First-principles data

According to r²SCAN, Ag incorporated on the Pt sublattice (Ag(Pt)) (next to 6 Zn) in La2Pt5Zn5 (space group Pmmm) (1 in 10) has an a-axis length of 4.306 Å, a b-axis lattice constant of 5.368 Å, a c of 9.511 Å, an average distance from the dopant site to its 6 nearest neighbors of 2.748 Å and a volumetric strain based on volume per atom of 0.872 %. According to r²SCAN, In5GaP2As4 (space group P3m1) has an a-axis length of 4.221 Å and a c of 20.71 Å. According to r²SCAN, Sb incorporated on the Te sublattice (Sb(Te)) (next to 2 Cd and 2 Zn) in Cd3Zn2SeTe4 (space group F222) (1 in 12) has an a-axis length of 6.227 Å, a b-axis lattice constant of 6.250 Å, a c of 31.92 Å, an average distance from the dopant site to its 4 nearest neighbors of 2.679 Å and a volumetric strain based on volume per atom of -0.203 %. According to r2SCAN+D3(BJ), Zr2Pt2SSe7 (space group P3m1) has an a-axis length of 3.725 Å and a c of 22.69 Å.